At the r²SCAN level, a slab cut parallel to the (001) plane of AuGa (ca. 9 Å thick, outermost gallium exchanged for zinc) shows a computed bandgap of 0.0 eV.
At the PBEsol level, a Nb<sub>Zr</sub> center in ZrN [P6<sub>3</sub>/mmc] (1 in every 18 substituted) shows a ΔE<sub>sub</sub> of 1.3 eV.
According to LDA, a 2D form of MnSSe [P2/m] (1L) has a magnetic moment of 0.9 Bohr magnetons per atom.
At the SevenNet-l3i5 (machine-learned potential) level, a P<sub>O</sub> center (site 1 of 4) in Sr<sub>3</sub>Ti<sub>2</sub>SnO<sub>9</sub> [P4/mmm] (1 in every 18 substituted) shows a ΔE<sub>sub</sub> of 5.5 eV.
At the HSE06@PBE level, the (001) surface of SiGe [Pmma] (5.5 Å film, hydrogen-capped) shows a computed minimum vertical band gap of 2.616 eV.
According to r2SCAN+rVV10, W<sub>2</sub>S<sub>3</sub>Se [Cm] has a computed minimum vertical band gap of 1.614 eV.
According to PBE, a Zr<sub>In</sub> center in ScInN<sub>2</sub> [R-3m] (1 in every 8 substituted) has an a of 3.263 Å, a c-axis lattice parameter of 31.89 Å, a mean dopant-site bond length (CN = 6) of 2.270 Å and a ΔV<sub>atom</sub>/V<sub>atom</sub> of -0.255 %.
According to PBE+rVV10L, a neutral V<sub>Ge</sub> center (next to 4 Ge) in PbGe<sub>3</sub> [P-4m2] (supercell of 32 atoms, under germanium-rich conditions) (remark: doubtful: it includes the strain energy of another functional's geometry) has a ΔE<sub>f</sub> of 1.3 eV.
According to MACE-MPA-0+D3(BJ) (machine-learned potential), GaN(10-10) surface (5.5-Å-thick slab) has a specific surface energy of 1.8 J/m².
According to r²SCAN, Ag substituting for Pd in SrPd2As2 [I4/mmm] (10% Ag) has a density of electronic states g(E) within roughly 0.4 eV on either side of the Fermi level of 0.382 states/eV per atom.
At the PBE level, the (0001) surface of NbGe2 [P6222] (9.1 Å film) shows a density of electronic states g(E) within roughly 0.2 eV on either side of the Fermi level of 0.871 states/eV per atom.
According to PBEsol, CsCl-type VFe(110) surface (4.0-Å-thick slab) (remark: doubtful) has a spin polarization ratio near the Fermi energy of -4.98 %.
At the PBEsol level, BaSrRuO<sub>4</sub>(100) surface [I4mm] (3.9-Å-thick slab) shows an average nearest-neighbor distance of 2.114 Å, a film thickness (nucleus to nucleus) of 2.749 Å and a shortest interatomic contact of 1.923 Å.
At the GLLB-SC level, a 2D form of Hf<sub>3</sub>S<sub>5</sub>Se [Cm] (layer count 2) shows a hole eff. mass (directional harmonic avg.) of 0.278 m₀.
According to LDA, a S<sub>P</sub> center (site 2 of 3) in Al<sub>4</sub>P<sub>3</sub>Sb [P1] (1 in every 12 substituted) (remark: doubtful: it includes the strain energy of another functional's geometry) has a ΔE<sub>sub</sub> of -0.1 eV.
According to WC, Nb<sub>6</sub>InPb [Pm-3] has a computed bandgap of 0.0 eV.
According to HSE06, PNbS<sub>4</sub>(100) surface [I-4] (8.4-Å-thick slab) (remark: doubtful: the cells may differ in a second way, such as a distortion that only some of them made, so their differences needn't come from the stated change) has a computed bandgap of 1.1 eV.
At the PBE level, a neutral V<sub>Zn</sub> center in rock-salt ZnO [Fm-3m] (supercell of 32 atoms, under zinc-rich conditions) shows a ΔE<sub>f</sub> of 3.6 eV.
According to r2SCAN+D3(BJ)-ATM, the (100) surface of C54 TiGe2 [Fddd] (3.7 Å film) has a workfunction of 4.1 eV.
At the PBE level, orthorhombic PdSi(001) surface (18.3-Å-thick slab) shows a workfunction of 4.6 eV.
According to PBEsol, rhombohedral Al<sub>4</sub>C<sub>3</sub>(11-20) surface [R-3m] (5.0-Å-thick slab) has an average nearest-neighbor distance of 1.954 Å, a film thickness (nucleus to nucleus) of 3.529 Å and a shortest interatomic contact of 1.926 Å.
At the PBE+D3(BJ) level, a neutral V<sub>O</sub> center (site 6 of 6) in Mg<sub>2</sub>CdZn<sub>3</sub>O<sub>6</sub> [Cm] (24-atom cell, chemical potentials of the pure elements) (remark: doubtful: it includes the strain energy of another functional's geometry) shows a ΔE<sub>f</sub> of 4.5 eV.
According to PBE, K<sub>4</sub>ZnP<sub>2</sub>(11-20) surface [R-3m] (11.2-Å-thick slab) (remark: doubtful: it includes the strain energy of another functional's geometry) has a specific surface energy of 0.4 J/m².
According to PBEsol, InAl<sub>5</sub>As<sub>6</sub> [P3m1] has a ρ of 4.076 g cm⁻³, an average nearest-neighbor distance of 2.475 Å, an a of 4.054 Å and a mean Al–neighbor distance (4 nearest neighbors) of 2.472 Å.